DFT results

## InGa2SbBi2 in P3m1, +0.75% biaxial strain in the (0001) plane
vdW-DF-cx results
mean atomic volume: 34.1 A^3/atom

## Ga2In2PAs3 in Pm
DFT (PBEsol) results
mean atomic volume: 24.6 A^3/atom

## LuCuSn intermetallic in P63mc, +0.8% biaxial strain parallel to (10-10)
DFT (PBEsol) results
electronic density of states near the Fermi level (within about 0.2 eV): 0.155 states/eV per atom
energy relative to the unstrained structure: 1.133 meV atom⁻¹
⟨σ∥⟩ (tension positive): 1.315 GPa

## Sc4InN5 (scandium indium nitride) in R-3m, -0.8% biaxial strain parallel to (0001)
DFT (PBEsol) results
strain perpendicular to the (0001) plane: 0.394 %

## La2YLuO6 (lanthanum yttrium lutetium oxide) in Pm
MACE-MPA-0+D3(BJ) (machine-learned potential) results
mean atomic volume: 14.7 A^3/atom

## Sc2Se2Te, 2D form
DFT (PBEsol) results
remark: doubtful
CBM depth below vacuum: 4.93 eV

## SnScSe2I in I-4m2
DFT (PBEsol) results
directionally averaged hole effective mass (harmonic mean): 0.316 m_e

## TiMoC (titanium molybdenum carbide) in P3m1
RPBE results
electronic density of states near the Fermi level (within about 0.2 eV): 0.619 states/eV per atom
mean Fermi velocity ⟨vF⟩: 2.038 10⁵ m/s